DFT results

## Rh3Sr2Ge (R-3m, #166)
r²SCAN results
E_f: -0.53 eV per atom

## AlZn3Zr2 (R-3m, #166)
GGA-PBEsol results
E_f: -0.40 eV per atom

## ZnMgO2 (P3m1, #156)
r2SCAN+rVV10 results
E_f: -2.28 eV per atom

## GaAgI4 (I-4, #82)
r2SCAN+rVV10 results
E_f: -0.48 eV per atom

## Sn2CdBeAs4 (I-42m, #121)
r²SCAN results
E_f: -0.21 eV per atom

## Ga17SbO42As6 (P1, #1)
r2SCANh results
E_f: -1.80 eV per atom

## InZnON (P3m1, #156)
r2SCAN+rVV10 results
E_f: -0.85 eV per atom

## Cr2W (I4/mmm, #139), no spin
r²SCAN results
E_f: 0.23 eV per atom

## LaCuOSe (P4/nmm)
r²SCAN results
E_f: -2.23 eV per atom

## scandium pyrogermanate (P-1, #2), no spin
r2SCAN+rVV10 results
E_f: -2.75 eV per atom

## CdRe2Ti3 (P4/mmm, #123)
r²SCAN results
E_f: -0.35 eV per atom

## Ti7Ca8SiO24 (I4/m, #87)
HSE results
E_f: -3.21 eV per atom

## Ag3Mg5 (I4/mcm, #140)
r²SCAN results
E_f: -0.15 eV per atom

## Ca3Ni7B2 (R-3m)
r²SCAN results
E_f: -0.32 eV per atom

## Zr2As3Se (P4mm, #99)
GGA-PBEsol results
E_f: -1.03 eV per atom

## W4Ba11O23 (P1, #1)
HSE results
E_f: -2.73 eV per atom

## CdCu2GeTe3Se (Cm, #8)
HSE06+D3 results
E_f: -0.25 eV per atom

## Y3TlTe2 (Immm, #71)
r2SCAN+rVV10 results
E_f: -1.26 eV per atom

## GaAl31C16Se8S8 (P1)
r2SCANh results
E_f: -0.65 eV per atom

## NaMgBO3 (C2/c)
r²SCAN results
E_f: -2.62 eV per atom

## GaY27B53 (P-6m2, #187)
r²SCAN results
E_f: -0.62 eV per atom

## Ga2Si2O7 (P21/c)
r²SCAN results
E_f: -2.55 eV per atom

## calcium plumbate (Pbam, #55)
r²SCAN results
E_f: -2.37 eV per atom

## tetragonal IrV
r²SCAN results
E_f: -0.57 eV per atom

## Al2RhLi (Fm-3m, #225)
r²SCAN results
E_f: -0.74 eV per atom

## Rb2GeSe3 (C2/m, #12)
r²SCAN results
E_f: -1.03 eV per atom

## RhHfSi (Pnma, #62)
GGA-PBEsol results
E_f: -1.12 eV per atom

## Zn5Cu2Pd (I4/mmm, #139)
r²SCAN results
E_f: -0.23 eV per atom

## NeW54 (P-4m2, #115), no spin
r²SCAN results
E_f: 0.21 eV per atom

## Cr5Ba5O14 (P-3m1, #164)
HSE results
E_f: -2.52 eV per atom

## Pt3TiSc2 (P4/mmm, #123)
r²SCAN results
E_f: -1.15 eV per atom

## Ti3GaN2 (P6_3/mmc, #194)
r²SCAN results
E_f: -1.53 eV per atom